{"formula": "orthorhombic BaSi2", "case": "temperature: 300, carriers: electrons, doping: 19", "xc": "r2SCAN", "thermoelectric power factor (PF) anisotropy ratio, best/worst axis, with electron doping optimised for the best axis (AMSET, T = 300 K)": 5.2, "peak n-type ZT at room temperature with an assumed lattice thermal conductivity": 0.30, "conduction-band deformation potential [eV]": 2.6, "high-frequency dielectric constant used as input to AMSET": 10.3, "static relative permittivity supplied to AMSET": 17.3}
{"formula": "Sc2GeTe4", "sg": "C2/m", "case": "temperature: 300, carriers: electrons, doping: 19", "xc": "r2SCAN", "thermoelectric power factor (PF) anisotropy ratio, best/worst axis, with electron doping optimised for the best axis (AMSET, T = 300 K)": 1.2, "peak n-type ZT at room temperature with an assumed lattice thermal conductivity": 0.32, "conduction-band deformation potential [eV]": 2.0, "high-frequency dielectric constant used as input to AMSET": 15.2}
{"formula": "Ba2NF", "sg": "R-3m", "case": "temperature: 300, carriers: electrons, doping: 19", "xc": "r2SCAN", "thermoelectric power factor (PF) anisotropy ratio, best/worst axis, with electron doping optimised for the best axis (AMSET, T = 300 K)": 1.0, "peak n-type ZT at room temperature with an assumed lattice thermal conductivity": 0.34, "conduction-band deformation potential [eV]": 2.8, "high-frequency dielectric constant used as input to AMSET": 4.8, "effective PO phonon energy ħω_PO [meV]": 41}
{"formula": "Ca6SnO8", "sg": "Fm-3m", "case": "temperature: 300, carriers: electrons, doping: 19", "xc": "r2SCAN", "thermoelectric power factor (PF) anisotropy ratio, best/worst axis, with electron doping optimised for the best axis (AMSET, T = 300 K)": 1.0, "peak n-type ZT at room temperature with an assumed lattice thermal conductivity": 0.09, "conduction-band deformation potential [eV]": 1.6, "high-frequency dielectric constant used as input to AMSET": 3.4, "static relative permittivity supplied to AMSET": 11.0, "effective PO phonon energy ħω_PO [meV]": 69}